Calculated properties

r²SCAN run on h-BN, N vacancy, expt. lattice, Q = -1 (remark: such values missed their lab check, which had only other elements) finished: B 1s binding energy shift relative to defect-free bulk in the initial-state approximation (single atom 3.8 Å from the defect centre) = -0.85 eV